Simulation summary

* SrBaLi2Sb2 [P-3m1], (11-20) face, d_slab = 12.1 Å: r2SCAN+D3(BJ)-ATM ionization potential (IP) 3.67 eV
* A15 triniobium germanide, Mg incorporated on the Nb sublattice, Mg doping level: 16.7%: HISS density of states within about 0.4 eV of the Fermi energy 0.455 states/eV per atom
* GeSi4 [I41/amd], Sn substituting for Ge, 1 in 10: TPSS (remark: doubtful: it includes the strain energy of another functional's geometry) substitutional energy 0.60 eV
* Al2Ru [Fddd]: AM05 calculated HOMO-LUMO gap 0.064 eV
* CoNa4O4 [P-1]: DFT (PBEsol) (remark: not the ground state) maximum atom-resolved spin moment 2.912 μ_B
* SrCaSi [F-43m], (110) surface, 7.8 Å film: hybrid DFT (HSE06) calculated direct band gap 0.555 eV
* Ni2ZrSi2 [I4/mmm], Pb incorporated on the Ni sublattice, 1 out of 10: DFT (PBEsol) substitutional energy 4.64 eV
* NiMn2Ge [P4/mmm], neutral interstitial H, relative to the pure elements, supercell of 32 atoms: DFT (LDA) (remark: doubtful: it includes the strain energy of another functional's geometry) E_form -0.90 eV
* Rh2MnTeO8 [P2/m]: PBEsol+DMFT max. long-lived d moment (PM state) 2.986 μ_B, largest unscreened (instantaneous) d-shell local moment 3.152 μ_B
* Ru3NbTi2, (110) slab, approximately 9 Å thick, {110} in cubic notation: DFT (PBEsol) work function 4.59 eV
* A15 Mo3Pt [Pm-3n], As substituting for Pt, 25% As: revTPSS density of states within about 0.4 eV of the Fermi energy 0.787 states/eV per atom
* In6TeS2Se3 [Cm], sheet, 2 layers: r2SCAN+D3(BJ) (remark: doubtful) electron affinity (EA) 4.24 eV
* RbNiC2N2Br [I4/mmm], neutral Ni vacancy (next to 4 N), 28-atom cell: DFT (r2SCAN) (remark: doubtful) net spin magnetisation per cell 2 μ_B, maximum atom-resolved spin moment 1.611 μ_B
* seligmannite PbCuAsS3, neutral interstitial H, cell size N_atoms = 24: B3LYP calculated maximum gap around the Fermi energy 1.335 eV, calculated HOMO-LUMO gap 1.335 eV, net spin magnetisation per cell 1 μ_B, maximum atom-resolved spin moment 0.329 μ_B [expt.: undoped PbCuAsS3 (Pmn21): band gap = 1.33 eV (295 K)]
* Al2CeGe2 [P-3m1]: hybrid DFT (HSE06) calculated energy gap 0.00 eV
* MoW2Ta [Fm-3m], (110) face, d_slab = 9.0 Å: DFT (r2SCAN) work function 4.71 eV
* Zn4Mg3S7 [Cm]: DFT (r2SCAN) cell length a 12.91 angstrom, cell parameter along the b axis 3.886 angstrom, c-axis length 11.70 angstrom
* Mg2SeTe [R3m]: rev-vdW-DF2 calculated maximum gap around the Fermi energy 1.693 eV, calculated HOMO-LUMO gap 1.693 eV
* Zr3GeO8 [P-43m]: DFT (r2SCAN) G_VRH 99.73 GPa, Hill Young's modulus EH 262.4 GPa, ν_VRH 0.315, vL (polycrystal) 7.814 km/s, transverse elastic wave velocity in the polycrystal 4.058 km/s, elastic Debye temperature θD 611.0 K
* CuInSn [P4/nmm], (100) surface, 11.2 Å film: DFT (PBEsol) work function 4.34 eV
* dicalcium nitride hydride (Ca2NH) [Fd-3m], neutral H self-interstitial, cell size N_atoms = 32: DFT (r2SCAN) largest atomic shift in the host crystal 0.409 angstrom
* In2Au2Ni3 [R-3m], (0001) face, d_slab = 20.0 Å: rMS-RPBEl work function 4.47 eV
* Hg3CdGe2Te8 [C2]: r2SCAN+rVV10 average electron effective mass 0.11 m_e
* Al3PtRhRu [Amm2]: PET-OMAD-S (machine-learned potential) E_form -0.97 eV per atom
* Zn3CdSe4 [Pmm2], neutral Se-site vacancy (next to 1 Cd and 3 Zn), relative to the pure elements, supercell of 32 atoms: DFT (LDA) (remark: doubtful: it includes the strain energy of another functional's geometry) E_form 3.44 eV
* TaSiC2 [Cm], (010) surface, 8.1 Å film: DFT (r2SCAN) work function 4.00 eV
* AgSc3Mg4 [P4/mmm], Hf incorporated on the Sc sublattice (14-fold site), 1 out of 12: DFT (PBEsol) substitutional energy 0.58 eV
* zinc-blende boron nitride, Hg incorporated on the B sublattice, 1 out of 27: PBEsol+D3(BJ) (remark: doubtful: it includes the strain energy of another functional's geometry) substitutional energy 14.38 eV
* WTa8 [I4/mmm], neutral interstitial N, cell size N_atoms = 27: DFT (r2SCAN) density of states within about 0.4 eV of the Fermi energy 0.977 states/eV per atom
* Zn3Hg2Cd3S8 [P3m1], neutral antisite Cd on the Zn sublattice (site 3 of 3), cell size N_atoms = 48: hybrid DFT (HSE06) calculated maximum gap around the Fermi energy 1.587 eV, calculated HOMO-LUMO gap 1.587 eV
* Ta3HfSi2 [Fmm2], neutral Si-site vacancy, cell size N_atoms = 36: DFT (PBEsol) density of states within about 0.4 eV of the Fermi energy 0.619 states/eV per atom
* InNi5Te [P4/mmm], Se incorporated on the Te sublattice, 1 out of 4: hybrid DFT (HSE06) substitutional energy -0.11 eV